According to HSE06, magnesium metasilicate (MgSiO3) in Pbca, #61 has a theoretical least direct gap of 6.77 eV. In experiments on it, the band gap is 8.8 eV (enstatite, 300 K, normal-incidence specular reflectance).
According to HSE06, Zn7Si3O12Te in P-43n, #218 has a theoretical least direct gap of 4.27 eV and a theoretical band gap with spin-orbit coupling of 4.07 eV.
At the HSE06 level, Na4Al3Ge3O12(OH) in R3c, #161 shows a theoretical least direct gap of 5.35 eV and a theoretical band gap with spin-orbit coupling of 5.34 eV.
According to HSE06, Cs2BaSrH6 in P21/c, #14 has a theoretical least direct gap of 3.49 eV.
At the HSE06 level, Na22Sb7S31 in P1, #1 shows a theoretical least direct gap of 1.43 eV.
According to HSE06, GdYFe2O6 in Pmc21, #26 has a theoretical least direct gap of 3.65 eV, a density of 6.64 g/cm³ and an energy above competing phases of 11 meV/atom.
According to r²SCAN, CsLuSc2Zr2N6 in P-3m1 has a theoretical least direct gap of 1.70 eV.
At the HSE06 level, BaZrP2 in I4/mcm, #140 shows a theoretical least direct gap of 0.87 eV.
At the HSE06 level, Ag2HgSiTe3Se in Cm shows a theoretical least direct gap of 0.93 eV and a theoretical band gap with spin-orbit coupling of 0.80 eV.
At the HSE06 level, Al3S4Cl in C2, #5 shows a theoretical least direct gap of 3.39 eV.
At the HSE06 level, Ba2Cu2O3 in C2/m shows a theoretical least direct gap of 3.63 eV.
According to HSE06, thorium pyrophosphate (ThP2O7) in P21, #4 has a theoretical least direct gap of 7.32 eV and a theoretical band gap with spin-orbit coupling of 7.30 eV.
According to HSE06, lithium dichromate (Li2Cr2O7) in Fdd2, #43 has a theoretical least direct gap of 3.67 eV.
At the HSE06 level, KSrCaYTe4 in R3m, #160 shows a theoretical least direct gap of 1.19 eV and a theoretical band gap with spin-orbit coupling of 0.55 eV.
At the HSE06 level, lutetium oxyhydroxide (LuO(OH)) in P21/m, #11 shows a theoretical least direct gap of 5.61 eV.
According to HSE06, Rb6Cu3MnTa2Se4S8 in Fddd, #70 has a theoretical least direct gap of 0.95 eV and a theoretical band gap with spin-orbit coupling of 0.93 eV.
According to HSE06, NaInTe2 in R-3m, #166 has a theoretical least direct gap of 0.88 eV and a theoretical band gap with spin-orbit coupling of 0.35 eV.
At the HSE06+D3 level, Hg3Al2Sn6I16Cl8 in P-1, #2 shows a theoretical least direct gap of 2.54 eV, a theoretical band gap with spin-orbit coupling of 2.45 eV, a density of 4.85 g/cm³ and an energy above competing phases of 53 meV/atom.
At the HSE06 level, Hf2TaO5N in P21/c shows a theoretical least direct gap of 3.67 eV, a density of 10.40 g/cm³ and an energy above competing phases of 4 meV/atom.
According to HSE06, RbIn(CO3)(OH)2 in Cmcm, #63 has a theoretical least direct gap of 5.25 eV and a theoretical band gap with spin-orbit coupling of 5.25 eV.
According to HSE06, CaMg2Te3 in Pnnm has a theoretical least direct gap of 2.71 eV.
At the HSE06 level, SrLaInS4 in P21 shows a theoretical least direct gap of 2.93 eV and a theoretical band gap with spin-orbit coupling of 2.90 eV.
At the HSE06 level, NaAgAu2Ti2O6 in C2, #5 shows a theoretical least direct gap of 2.15 eV and a theoretical band gap with spin-orbit coupling of 1.89 eV.
At the HSE06 level, Al2HfSiSe4 in P-3m1, #164 shows a theoretical least direct gap of 1.54 eV, a theoretical band gap with spin-orbit coupling of 0.63 eV, a density of 4.40 g/cm³ and an energy above competing phases of 34 meV/atom.